| Formula | Case | Functional | Remark | Binding energy Eb (energy released on pairing) for neutral pair from neutral constituents [eV] |
|---|---|---|---|---|
| baddeleyite-type HfO2 | Y–In complex (Y_Hf–In_Hf) | HSE06 | the host may rearrange around In_Hf–Y_Hf(0) | 1.15 |